DFT results

crystal & system & method & remark & q$_{Bader}$(Hf) [e] & total Bader charge of the ligands [e] & displacement of the Hf atom toward the vacuum [Å] & shortest bond distance from the Hf atom to the surface [Å] & number of surface atoms still bonded to the Hf atom \\
\hline
fluorinated monoclinic HfO2(-111), with 18.3 F per nm² & top Hf atom (originally bonded to 6 F; already out on the surface, 6.3 Å from its lattice site) carrying 1 HCOO (the surface has 1 F fewer), in a rebuilt form of the surface, 1.31 nm² cell & r²SCAN+rVV10 & includes a rearrangement of the surface; the surface has many rebuilt forms, and lower ones may exist; the surface is metastable, as it has a lower form & 2.85 & -0.65 & -1.48 & 2.05 & 4 \\